Simulation summary

PBEsol gives LiInSn2O6 (space group Pmm2) (-1% biaxial strain in the (001) plane) a calculated band-gap energy of 0.92 eV.
PBE gives a 2D slab of Bi2 Ge1 Se1 Te3 a mean nearest-neighbour distance of 3.004 Å, an out-of-plane distance between the outermost atoms of 11.06 Å, a lattice parameter along the a axis of 4.279 Å and a mean distance d$_{avg}$ of the 6 nearest atoms from the Bi site of 3.087 Å.
Experimentally, unstrained Al2 O4 Zn1 (spinel, Fd-3m) has a static permittivity of 8.5 (ceramic, microwave frequency). PBEsol predicts that Al2 O4 Zn1 (space group Fd$\bar{3}$m) (on the lattice of ZnGa2O4) has a static k value of 11.1.
PBE predicts that Al2 O6 Pb1 Sr1 (space group P4/mmm) has a formation energy per atom of -2.20 eV atom⁻¹.
PBEsol gives Sc3Al2InN6 (space group C2/m) (+1.5% biaxial strain in the (001) plane) a calculated direct gap E$_{g}$,dir of 0.769 eV.
PBEsol predicts that Cu2 Ga1 Mn1 Se4 (space group I$\bar{4}$) has an average DOS within approximately ±0.2 eV of the Fermi level of 0.342 states/eV per atom, a spin polarisation in the vicinity of the Fermi level of 99.15 % and a maximum spin magnetic moment on a single atom of 4.051 μB.
PET-OMat-S (machine-learned potential) predicts that Li6CTe (space group P-6m2) has a V/N of 15.5 Å³ per atom.
As measured, unstrained SiC (4H, P63mc) has a hole mass of 1 m_e (300 K). PBEsol gives 2H-SiC (+0.8% biaxial strain in the (10-10) plane) a hole effective mass (harmonic mean over directions) of 0.678 m_0, a total energy per atom referenced to zero strain of 1.883 meV atom⁻¹ and a mean in-plane normal stress in the tension-positive convention of 4.310 GPa.
LDA predicts that Al1 Cu2 In1 O4 (space group Imm2) (remark: doubtful) has a hole effective mass (harmonic mean over directions) of 3.879 m_0.
r2SCAN gives O9 Pb3 Ti2 Zr1 (space group Cmmm) (at 6 GPa) a calculated band-gap energy of 2.40 eV.
RPBE predicts that rock-salt ZrN (space group Fm-3m) (+3% biaxial strain in the (001) plane, other dimensions held) has a softest optical mode frequency at q = 0 (negative if unstable) of 384.4 cm-1.
PBE predicts that As1 In6 Sb5 (space group Cm) has a calculated band-gap energy of 0.00 eV.
rigid-ion Morse (force field) predicts that O6 Si2 Sn1 (space group C2) (-0.75% biaxial strain in the (001) plane) has a total energy per atom referenced to zero strain of 0.323 meV atom⁻¹ and a mean in-plane normal stress in the tension-positive convention of -0.440 GPa.
PBEsol predicts that Cr1 Ga1 O3 (space group R32) (+2.25% biaxial strain in the (0001) plane) has a lattice parameter along the a axis of 5.109 Å, a cell length c of 13.04 Å, a volumetric mass density of 5.737 g/cm^3, a mean nearest-neighbour distance of 1.968 Å, a distance from oxygen to the closest atom in its first coordination shell of 1.958 Å and a longest O–X distance (X = first-shell neighbor) of 2.078 Å.
PBE predicts that Bi1 Cu2 Sb1 (space group P$\bar{6}$m2) (-3% biaxial strain in the (0001) plane) has a lattice parameter along the a axis of 4.180 Å, a cell length c of 5.340 Å, a volumetric mass density of 9.407 g/cm^3, a mean nearest-neighbour distance of 2.653 Å, a distance from antimony to the closest atom in its first coordination shell of 2.729 Å and a longest Sb–X distance (X = first-shell neighbor) of 2.729 Å.
SevenNet-l3i5 (machine-learned potential) gives Ge2 Pd1 Ru3 Si2 (space group Pm) (remark: without LO-TO splitting) a highest phonon wavenumber at q = 0 (without LO–TO splitting) of 368 cm-1.
PBE predicts that Cd1 Pb1 Se2 (space group P4/mmm) has a lattice parameter along the a axis of 4.234 Å, a cell length c of 5.981 Å, a volumetric mass density of 7.397 g/cm^3 and a mean nearest-neighbour distance of 2.990 Å.
LAK gives Ba2TiSnO6 (space group P4/mmm) a calculated direct gap E$_{g}$,dir of 3.303 eV.
HSE06 gives a 2D slab of S4 Se2 Zr3 a calculated direct gap E$_{g}$,dir of 1.641 eV.
revPBE gives Ba2 Bi1 O6 Ta1 (space group Pmm2) (remark: without LO-TO splitting) a highest phonon wavenumber at q = 0 (without LO–TO splitting) of 745 cm-1.
PBE+U predicts that Li2 Mg1 O8 V3 (space group P31c) has a V/N of 10.5 Å³ per atom.
r2SCAN predicts that Ag1 Ba1 Ge1 Li1 Se4 (space group I$\bar{4}$) (remark: without LO-TO splitting) has a highest phonon wavenumber at q = 0 (without LO–TO splitting) of 313 cm-1.
SevenNet-l3i5 (machine-learned potential) predicts that O6 S1 W1 (space group P4mm) has a highest Γ-point phonon frequency of the simulation cell of 1247 cm-1.
revPBE gives O4 Ti1 W1 (space group Cmmm) (+2.4% biaxial strain in the (001) plane, other dimensions held) a calculated band-gap energy of 0.00 eV.